First-principles data

According to LDA, PbTe (Pnma) (on the lattice of TiTe) has an electronic density of states near the Fermi level (within about 0.4 eV) of 0.367 states/eV per atom and a max. Γ phonon freq. (computed cell) of 226.2 cm⁻¹.